DFT results

[r2SCAN+U] Ba2FeInO6 in P4/mmm, no. 123: interband ε2 (0.5 eV) = 12, interband ε2 (0.75 eV) = 6.0, interband ε2 (1 eV) = 4.3, interband ε2 (1.25 eV) = 3.0, interband ε2 (1.5 eV) = 2.5, interband ε2 (2 eV) = 3.6
[DFT (r2SCAN)] Ca6In2N in Fm-3m, no. 225: wavelength (dip in reflectance) = 470 nm, reflectance (dip in reflectance) = 39 %
[DFT (r2SCAN)] CrPTe in P213: calculated band gap = 0.96 eV
[r2SCAN+rVV10] USe2Br2 in P-1, no. 2: largest spin moment within a sphere = 2.03 μB
[r2SCAN shifted to the HSE06 gap] K2Mg3SiP4 in C222, no. 21: refractive index at 589 nm (along a) = 2.73, refractive index at 589 nm (along b) = 2.56, refractive index at 589 nm (along c) = 2.73
[r2SCAN+U] LaMnTeO6 in C2/c, no. 15: elastic constant (C46) = -25.0 GPa
[DFT (r2SCAN)] TiNi6Zn5 in P2/m, no. 10: states at the Fermi level per eV per atom of its element (Ti 3d) = 0.87, states at the Fermi level per eV per atom of its element (Ni 3d) = 0.35, states at the Fermi level per eV per atom of its element (Zn 3d) = 0.009
[DFT (r2SCAN)] Sr8Mg in I4/mmm: nearest neighbours (Sr–Mg) = 4.02 Å, nearest neighbours (Sr–Sr) = 4.02 Å
[DFT (r2SCAN)] Ni5PdPt4 in P4/mmm, no. 123: bulk modulus = 222 GPa
[DFT (r2SCAN)] RhV3O9 in C2/c, no. 15: distance to the next valence band = 0.06 eV
[r2SCAN+U] Cu2FeGaO4 in P-3m1, no. 164: electrons per atom (filled shells, Cu 3d) = 9.6, band centre from the valence band top (filled shells, Cu 3d) = -1.55 eV, electrons per atom (filled shells, Fe 3d) = 5.7, band centre from the valence band top (filled shells, Fe 3d) = -6.86 eV, electrons per atom (filled shells, Ga 4s) = 0.5, band centre from the valence band top (filled shells, Ga 4s) = -7.62 eV
[r2SCAN+rVV10] vacancy-ordered double perovskite Rb2PdI6: calculated band gap with spin-orbit coupling = 0.00 eV
[DFT (r2SCAN)] La2MgTe4 in I-42d: r2SCAN gap without the coupling = 1.36 eV
[DFT (r2SCAN)] Ti4IrGa in C2/m, no. 12: nearest neighbours (Ti–Ir) = 2.68 Å, nearest neighbours (Ti–Ga) = 2.73 Å
[DFT (r2SCAN)] MgAg4Ga in P4/mmm, no. 123: states at the Fermi level per eV per atom of its element (Ag 4d) = 0.038, states at the Fermi level per eV per atom of its element (Ga 4s) = 0.10, states at the Fermi level per eV per atom of its element (Ga 4p) = 0.37
[DFT (r2SCAN)] AuSc4SeS2 in P2/m, no. 10: resistivity times mean free path along worst axis = 23.7 ×10⁻¹⁶ Ω m²